Q: What does r²SCAN+rVV10 give for Rb5Ce2GdS8 (C2/m) (element: Gd)?
A: The Gd EFG Vzz is 8.33 10²¹ V/m², the Gd quadrupolar asymmetry parameter ηQ is 0.18, the quadrupole coupling of ¹⁵⁵Gd is 256.0 MHz and the quadrupole resonance frequency of ¹⁵⁵Gd is 128.7 MHz.